DFT results

Formula, Case, Method, Remark, Result
Co(0001) with 1 ML of H in fcc hollow sites, "Mo(CO)6 adsorbed, A = 0.84 nm² per cell", r2SCAN+rVV10, -, "adsorption-induced dipole moment per cell, positive if its positive end points away from the surface 0.03 e Å; ΔΦ_ads -0.06 eV; adsorption-energy ZPE correction 0.01 eV; harmonic ΔS of adsorption at 250 °C and 1 bar -162 J/(mol K)"
clean (001) surface of C54-type TiSi2, "H2 adsorbed on a full inhibitor layer of acetylacetone (enol) (bound by Hacac → C5H7O2* + H*; 2.6 per nm²), A = 1.57 nm² per cell", r2SCAN+rVV10, the slab has a lower form, "adsorption-induced dipole moment per cell, positive if its positive end points away from the surface -0.01 e Å; ΔΦ_ads 0.01 eV; adsorption-energy ZPE correction 0.03 eV; harmonic ΔS of adsorption at 250 °C and 1 bar -55 J/(mol K)"
"methylated amorphous SiO2 (a model of SiOCH), with 2.8 Si-CH3 and 1.4 OH per nm²", "H2 adsorbed on a full inhibitor layer of butanoic acid (bound by nPrCOOH + OH* → C4H7O2* + H2O; 0.7 per nm²), 1.45 nm² cell", r2SCAN+rVV10, one patch of a glass that a learned potential made; the slab may have a lower form, "adsorption-induced dipole moment per cell, positive if its positive end points away from the surface -0.01 e Å; adsorption-energy ZPE correction 0.04 eV; harmonic ΔS of adsorption at 250 °C and 1 bar -61 J/(mol K)"
clean TiN(100) surface, "trihydrido(trimethylamine)aluminium adsorbed, A = 1.16 nm² per cell", r2SCAN+rVV10, its electronic state is in doubt, "adsorption-induced dipole moment per cell, positive if its positive end points away from the surface 0.49 e Å; ΔΦ_ads -0.79 eV; adsorption-energy ZPE correction 0.09 eV; harmonic ΔS of adsorption at 250 °C and 1 bar -184 J/(mol K)"
"amorphous MoO3 with 4.1 OH per nm² (a model of molybdenum's native oxide), carrying the product of Ru(cymene)(chd) → Ru(cymene)* + chd", "H2 adsorbed, A = 1.46 nm² per cell", r2SCAN+rVV10, includes a rearrangement of the surface; one patch of a glass that a learned potential made; the precursor's own reaction is doubtful, "adsorption-induced dipole moment per cell, positive if its positive end points away from the surface 0.14 e Å; adsorption-energy ZPE correction 0.15 eV; harmonic ΔS of adsorption at 250 °C and 1 bar -119 J/(mol K)"
"β-Si3N4(0001) with 6.0 OH and 6.0 NH per nm², carrying the product of O-H* + Ru(EtCp)(dmpd) → O-Ru(EtCp)* + Hdmpd", "H2 adsorbed, A = 1.50 nm² per cell", r2SCAN+rVV10, includes a rearrangement of the surface; the reference surface relaxed to a lower form; the slab has a lower form, "adsorption-induced dipole moment per cell, positive if its positive end points away from the surface 0.31 e Å; adsorption-energy ZPE correction 0.15 eV; harmonic ΔS of adsorption at 250 °C and 1 bar -120 J/(mol K)"
"amorphous Si2N2O with 1.7 NH2, 3.4 OH and 3.4 NH per nm²", "tetrakis(tert-butoxo)hafnium adsorbed, 1.18 nm² cell", r2SCAN+rVV10, "a lower, reacted state exists; crowded by its periodic images; one patch of a glass that a learned potential made; the slab has a lower form", "adsorption-induced dipole moment per cell, positive if its positive end points away from the surface 0.07 e Å; adsorption-energy ZPE correction 0.10 eV; harmonic ΔS of adsorption at 250 °C and 1 bar -283 J/(mol K)"
"bare WC(0001), ending in W", "MoF6 adsorbed, 0.88 nm² cell", r2SCAN+rVV10, -, "adsorption-induced dipole moment per cell, positive if its positive end points away from the surface -0.44 e Å; ΔΦ_ads 0.90 eV; adsorption-energy ZPE correction -0.03 eV; harmonic ΔS of adsorption at 250 °C and 1 bar -150 J/(mol K)"